| Formula | Case | Functional | Remark | Result |
|---|---|---|---|---|
| polar Pca2₁ HfO₂ with cation-site fractions of 6.25% Y and 3.12% Mo | stress-free, one quasi-random Hf29Y2MoO64 cell, single domain, axis 1 the long one and 3 along the polarization as counted from fluorite | PBEsol | not checked against measurements | C11 360 GPa; C22 379 GPa; C33 373 GPa; C23 126 GPa; C13 111 GPa; C12 140 GPa |
| polar o-HfO₂ with 6.25% of the cations replaced by Ba and 3.12% of the O sites left vacant as compensation | (111) film at -2% biaxial strain, one quasi-random Hf30Ba2O62 cell, single domain, axis 1 the long one and 3 along the polarization as counted from fluorite | r²SCAN+rVV10 | not checked against measurements | C11 400 GPa; C22 338 GPa; C33 340 GPa; C23 108 GPa; C13 119 GPa; C12 151 GPa |
| wz-ZnO with a cation-site Cd concentration of 8.33% | (0001) film at +2% biaxial strain, one quasi-random Zn44Cd4O48 cell, single domain | r2SCAN | not checked against measurements | C11 196 GPa; C12 116 GPa; C13 104 GPa; C33 169 GPa; C44 40 GPa |
| polar Pca2₁ Hf₀.₅Zr₀.₅O₂ with cation-site fractions of 9.38% La and 9.38% V | stress-free, one quasi-random Hf13Zr13La3V3O64 cell, single domain, axis 1 the long one and 3 along the polarization as counted from fluorite | r²SCAN+rVV10 | not checked against measurements; the polar phase is strongly distorted | C11 207 GPa; C22 314 GPa; C33 325 GPa; C23 122 GPa; C13 69 GPa; C12 87 GPa |
| Pca21-phase Hf₀.₅Zr₀.₅O₂ doped with 6.25% Al and 3.12% Ti (cation-site basis) and containing 1.56% compensating O vacancies (O-site basis) | stress-free, one quasi-random Zr15Hf14Al2TiO63 cell, single domain, axis 1 the long one and 3 along the polarization as counted from fluorite | LDA | not checked against measurements | C11 356 GPa; C22 400 GPa; C33 401 GPa; C23 142 GPa; C13 121 GPa; C12 151 GPa |
| wurtzite GaN co-doped with Ca (16.7% of cation sites) and Zr (16.7% of cation sites) | (0001) film at 0% biaxial strain, one quasi-random Ga32Ca8Zr8N48 cell, single domain | PBEsol | not checked against measurements | C11 231 GPa; C12 119 GPa; C13 108 GPa; C33 204 GPa; C44 61 GPa |
| polar orthorhombic Pca21 phase of HfO₂ with sulfur on 1.56% of the anion sites | stress-free, Hf32O63S cell, single domain, axis 1 the long one and 3 along the polarization as counted from fluorite | HSE06 | not checked against measurements | C11 375 GPa; C22 408 GPa; C33 395 GPa; C23 129 GPa; C13 103 GPa; C12 144 GPa |
| Pca21-phase HfO₂ doped with 6.25% Y and 3.12% Ce (cation-site basis) and containing 1.56% compensating O vacancies (O-site basis) | stress-free, one quasi-random Hf29Y2CeO63 cell, single domain, axis 1 the long one and 3 along the polarization as counted from fluorite | PBEsol | not checked against measurements | C11 365 GPa; C22 377 GPa; C33 375 GPa; C23 127 GPa; C13 119 GPa; C12 146 GPa |